Computed values

Formula; Space group; System; Theory; Remark; Result
Ca3Al2Si2; No. 12; point defect Ge_Al, 1 of 10 replaced; PBEsol; -; DOS near EF (about ±0.4 eV) 0.364 states/eV per atom
Hf4Zr2C5; R-3m; Sc substituting for Hf (site 1 of 2), 1 in 12; PBEsol; -; DOS near EF (about ±0.4 eV) 0.338 states/eV per atom
Mg4GaSn3; P4/mmm; neutral Ga-on-Mg antisite (13-fold site), 32-atom cell; PBEsol; doubtful; DOS near EF (about ±0.4 eV) 0.439 states/eV per atom
BaPd2Al3; No. 191; point defect Cu_Pd, 1 of 12 replaced; r2SCAN+rVV10; -; DOS near EF (about ±0.4 eV) 0.571 states/eV per atom
Ni3Si4; No. 166; point defect Al_Si (6-fold site), 1 of 16 replaced; r2SCAN; -; DOS near EF (about ±0.4 eV) 0.304 states/eV per atom
YLuHf4C3N3; No. 10; -; r2SCAN; -; "DOS near EF (about ±0.4 eV) 0.146 states/eV per atom; ΔH_mix relative to Y2Hf4C3N3 (P2/m) and Lu2Hf4C3N3 (P2/m) 11.04 meV atom⁻¹"
Sn4Ge3; No. 1; neutral point defect Li_i, supercell size: 28 atoms; BEEF-vdW; -; DOS near EF (about ±0.4 eV) 0.145 states/eV per atom
rock salt GaTe; No. 225; point defect Co_Ga, 1 of 16 replaced; HSE06; -; DOS near EF (about ±0.4 eV) 0.332 states/eV per atom
Ca2IrNi4Sb3; C222; Ag substituting for Ni (site 3 of 3), 1 in 12; optB86b-vdW; -; DOS near EF (about ±0.4 eV) 0.794 states/eV per atom
Ba2CuGa3Al4; No. 21; -; HSEsol; -; DOS near EF (about ±0.4 eV) 0.290 states/eV per atom
Ca2Zn3Ga4Al; No. 115; -; LDA; doubtful; DOS near EF (about ±0.4 eV) 0.301 states/eV per atom
Ba2Pd5B4; No. 12; point defect Ga_B (9-fold site), 1 of 12 replaced; r2SCAN+SOC; -; DOS near EF (about ±0.4 eV) 0.290 states/eV per atom